DFT results

formula	symmetry	system	method	result
LaRhIrO6	P-31c, #163	Ir-193 Mossbauer data	r²SCAN	Ir quadrupole splitting 1.37 mm/s; Ir-site V_zz 8.90 ×10²¹ V/m²; iridium electric field gradient (EFG) asymmetry parameter 0.00
ScIrAl	Pnma, #62	Ir-193 Mossbauer data	r²SCAN	Ir quadrupole splitting 1.55 mm/s; Ir-site V_zz 9.53 ×10²¹ V/m²; iridium electric field gradient (EFG) asymmetry parameter 0.60
La2IrZn3Ga4	P-4m2, #115	Ir-193 Mossbauer data	r²SCAN	Ir quadrupole splitting -2.81 mm/s; Ir-site V_zz -18.3 ×10²¹ V/m²; iridium electric field gradient (EFG) asymmetry parameter 0.00
C10H17AuCuN6O	P-1, #2	Au-197 Mossbauer data	r2SCAN+rVV10	Au quadrupole splitting 6.93 mm/s; Au-site V_zz 65.3 ×10²¹ V/m²; gold electric field gradient (EFG) asymmetry parameter 0.02
Ca3Ni6IrB2	R-3m, #166	Ir-193 Mossbauer data	r²SCAN	Ir quadrupole splitting -5.65 mm/s; Ir-site V_zz -36.6 ×10²¹ V/m²; iridium electric field gradient (EFG) asymmetry parameter 0.00
Hf2Cr3Ir	P63/mmc	193Ir Mössbauer spectrum	r²SCAN	Ir quadrupole splitting -1.96 mm/s; Ir-site V_zz -12.5 ×10²¹ V/m²; iridium electric field gradient (EFG) asymmetry parameter 0.36
LaRuIrGe2	I-4m2, #119	Ir-193 Mossbauer data	r²SCAN	Ir quadrupole splitting 1.04 mm/s; Ir-site V_zz 6.78 ×10²¹ V/m²; iridium electric field gradient (EFG) asymmetry parameter 0.00
Y7IrSe5	Cmc21, #36	Ir-193 Mossbauer data	r2SCAN+rVV10	Ir quadrupole splitting -4.30 mm/s; Ir-site V_zz -27.2 ×10²¹ V/m²; iridium electric field gradient (EFG) asymmetry parameter 0.39
Y3IrGe3	C2/m, #12	Ir-193 Mossbauer data	r²SCAN	Ir quadrupole splitting 3.47 mm/s; Ir-site V_zz 22.0 ×10²¹ V/m²; iridium electric field gradient (EFG) asymmetry parameter 0.36
Y2FeAu	P4/mmm	197Au Mössbauer spectrum	r²SCAN	Au quadrupole splitting -1.95 mm/s; Au-site V_zz -18.4 ×10²¹ V/m²; gold electric field gradient (EFG) asymmetry parameter 0.00
AgAu4Bi	F-43m, #216	Au-197 Mossbauer data	r²SCAN	Au quadrupole splitting -2.52 mm/s; Au-site V_zz -23.8 ×10²¹ V/m²; gold electric field gradient (EFG) asymmetry parameter 0.00
CsAuPuSe3	Cmcm, #63	Au-197 Mossbauer data	r2SCAN+rVV10	Au quadrupole splitting -1.23 mm/s; Au-site V_zz -11.6 ×10²¹ V/m²; gold electric field gradient (EFG) asymmetry parameter 0.14
SrLaAuTe3	P21/m	197Au Mössbauer spectrum	r2SCAN+rVV10	Au quadrupole splitting 0.79 mm/s; Au-site V_zz 7.43 ×10²¹ V/m²; gold electric field gradient (EFG) asymmetry parameter 0.12
Ca4RhAu	P4/mmm, #123	Au-197 Mossbauer data	r²SCAN	Au quadrupole splitting -0.21 mm/s; Au-site V_zz -1.96 ×10²¹ V/m²; gold electric field gradient (EFG) asymmetry parameter 0.00
Sr2Ir2Al3	C2/m	193Ir Mössbauer spectrum	r²SCAN	Ir quadrupole splitting -4.39 mm/s; Ir-site V_zz -27.2 ×10²¹ V/m²; iridium electric field gradient (EFG) asymmetry parameter 0.53
La3Mg3PtAu2	P-62m, #189	Au-197 Mossbauer data	r²SCAN	Au quadrupole splitting 3.04 mm/s; Au-site V_zz 28.6 ×10²¹ V/m²; gold electric field gradient (EFG) asymmetry parameter 0.00